Calculated properties

monoclinic Zr4AlIn intermetallic in Pm, no. 6
functional: PBEsol
density of states N(E) averaged over approximately EF ± 0.4 eV: 0.960 states/eV per atom

monoclinic V2S5 (vanadium pentasulfide) in P2_1/m, no. 11
functional: LDA
density of states N(E) averaged over approximately EF ± 0.4 eV: 0.242 states/eV per atom

Mg2Sn5S5Se2 in R3m
functional: PBEsol
density of states N(E) averaged over approximately EF ± 0.4 eV: 0.077 states/eV per atom

monoclinic scandium rhodium cobalt silicide ScRhCoSi2 in C2, no. 5
functional: r2SCAN
density of states N(E) averaged over approximately EF ± 0.4 eV: 0.469 states/eV per atom
total-energy difference E − E(ordered I-4m2): -8.056 meV/atom